Sn3S4Te2 (space group P3m1, trigonal) by rVV10 => density of states within about 0.2 eV of the Fermi level 0.386 states/eV per atom
ZrRuCoSi2 (space group I-4m2, tetragonal) by WC => density of states within about 0.2 eV of the Fermi level 0.489 states/eV per atom
NbPt2S3Se3 (space group P3m1, trigonal) by HSE06+D3(BJ) => density of states within about 0.2 eV of the Fermi level 0.224 states/eV per atom
V6MoW3 (space group Amm2, orthorhombic) by SG4 => density of states within about 0.2 eV of the Fermi level 0.997 states/eV per atom
Au2Ga2Sn (space group P-3m1, trigonal) by LDA => density of states within about 0.2 eV of the Fermi level 0.399 states/eV per atom
CoNiGeSi3 (space group R3m, rhombohedral), uniaxial strain ε = +0.8% along [0001] by vdW-DF2 => density of states within about 0.2 eV of the Fermi level 0.289 states/eV per atom, energy relative to the unstrained cell 0.310 meV/atom, uniaxial stress, positive in tension 0.762 GPa
In3S (space group R-3m, rhombohedral) by r2SCAN => density of states within about 0.2 eV of the Fermi level 0.318 states/eV per atom, mean Fermi velocity 9.210 10⁵ m/s, Drude plasma energy (mean over directions) 5.654 eV, Drude plasma energy (along c) 5.581 eV, resistivity times mean free path, ρλ (mean over directions) 15.46 10⁻¹⁶ Ω m², resistivity times mean free path, ρλ (in the basal plane) 15.69 10⁻¹⁶ Ω m²
NbPt2 (space group Immm, orthorhombic) by HISS => density of states within about 0.2 eV of the Fermi level 0.379 states/eV per atom, mean Fermi velocity 8.526 10⁵ m/s